Computed values

| compound | space group | case | theory | remark | result |
|---|---|---|---|---|---|
| pyrite-type PdSb2 | - | r2SCAN lattice parameters and atomic positions | HSE | - | product of bulk resistivity and electron mean free path, ρ₀λ, for constant mean free path 31.4 ×10⁻¹⁶ Ω m² |
| F-43m phase of GaAs with Ge-for-Ga substitution at 6.25% of the Ga positions (doping level 1.4×10²¹ cm⁻³) | - | regularly spaced neutral dopants, constrained to the pristine r2SCAN cell, no SO coupling | r²SCAN | not checked against measurements; the band is ill-defined at some k-points | unfolded spectral weight at the Fermi wave vector k_F 53 %; germanium admixture in the band at the Fermi energy 18 %; host band weight on the substitution site before doping (at the Fermi surface) 3.7 % |
| Cr-doped polar orthorhombic ZrO2 (Pca2₁) with Cr on 12.5% of cation sites and charge-compensating vacancies on 3.12% of O sites | - | σ = 0, one Zr28Cr4O62 SQS supercell, coherent polarization reversal with polar/spacer layer exchange | LDA | the same calculation in r2SCAN+rVV10 missed its lab check; real films switch at far lower fields | intrinsic coercive field for forward switching, from the steepest slope of the energy path 14.2 MV/cm; intrinsic switching field from the maximum slope of the energy path, backward 8.4 MV/cm |
| outward diffusion of O at the ferromagnetic Ni(111) surface | - | 2.1 O atoms/nm², from the lowest-energy site at a depth of 2.15–4.3 Å to the lowest-energy site within 2.15 Å below the surface | rev-vdW-DF2 + harmonic transition-state theory | - | log10 of the rate coefficient in 1/s at 200 °C -0.6; log10 of the rate coefficient in 1/s at 300 °C 1.7; log10 of the rate coefficient in 1/s at 400 °C 3.4 |
| Al(CH3)3* on Al-terminated RuAl(100) precovered by CH3* at 6.5 nm⁻² | - | 1.07 nm² surface supercell | rev-vdW-DF2 | - | adsorbate net charge from Bader charge analysis 0.00 e; adsorption-induced work function change -0.61 eV; highest unscaled harmonic adsorbate frequency ω_max 3050 cm-1 |
| low-density a-InGaZnO4 (ρ = 4.75 g/cm³) | - | Ga atom (bonded to 4 O; to 5 O without the defect; 2.20 Å from the defect) at an O vacancy holding one H (charge +1; as H on metal; the missing O was bonded to 1 In, 2 Ga and 1 Zn; nearest metals Ga at 1.9 Å, Ga at 2.2 Å, In at 2.3 Å, Zn at 2.5 Å and Ga at 3.0 Å) | r²SCAN | such values missed their lab check; a learned potential made the glass | C_Q(⁷¹Ga) -27.0 MHz; asymmetry parameter η of the electric field gradient tensor 0.63 |
| intermediate in the aqueous oxidation of the Ge-Ge bond of Ge(OH)3-GeH3 (a cluster model of germanium) by peracetic acid | - | 3 further explicit waters, etchant at 1 mol/L, multistep oxidation; at this point: adduct | B3LYP-D4/C-PCM | - | Ge–Ge(leaving group) distance 2.447 Å |
| SiH3(NiPr2) on 2×1-reconstructed Si0.5Ge0.5(100) with both atoms of each dimer capped by one H | - | molecularly adsorbed at 0.82 per nm² | r2SCAN+rVV10 | one random arrangement of the alloy | Q_Bader(adsorbate), net -0.01 e; vacuum level shift upon adsorption -0.13 eV |
| the gas-phase dissociative electron attachment e⁻ + SiH2(NCO) → SiH2⁻ + NCO | - | - | r2SCAN-D4//ωB97X-D3(BJ) | not checked against measurements | thermochemical onset at 0 K 2.88 eV |
| OH-terminated disordered RuO2 layer on Ru(0001) at 3.8 OH/nm², modelling native ruthenium oxide | - | reaction O-H* + Ru(tmm)(CO)3 → O-Ru(CO)3(tmm·H)* (Ru(tmm)(CO)3 = tricarbonyl(trimethylenemethane)ruthenium), 1.57 nm² surface unit cell | r2SCAN+rVV10 | one patch of a glass that a learned potential made | newly formed H-C bond length in the product 1.09 Å; newly formed Ru-O bond length in the product 2.11 Å |
| gaseous HfBr3 | - | name: hafnium tribromide | r2SCAN-D4//ωB97X-D3(BJ) | not checked against measurements | vertical ionization potential 7.85 eV; IP_ad 7.57 eV; vertical electron affinity EA_v 1.12 eV; EA_adiab 1.21 eV; vertical electron detachment energy of the anion 1.32 eV |
| diamond cubic Si | Fd-3m | Pt on Si's site next to interstitial H, charge 0, Cs symmetry, local vibrational mode: the 3rd highest of 3, a bend or wag of H across its bond to Pt | r²SCAN | - | mode frequency (harmonic) 571 cm-1; vibrational wavenumber in the harmonic approximation using a cell with 64 sites and a single k point 563 cm-1; harmonic vibrational wavenumber with ³⁰Si substituted for ²⁸Si at one nearby Si atom 571 cm-1 |